First-principles data

Task: estimate the a collision-limit estimate on PBE0-D3(BJ) with Lindemann falloff result for the gas-phase reaction Hf(N(CH3)2)4 → Hf(N(CH3)2)3(CH3N) + CH3 (remark: not checked against measurements).
Answer: log10 of an upper bound on the rate constant in s⁻¹ at 300 °C, in 100 Pa of N₂ -11.1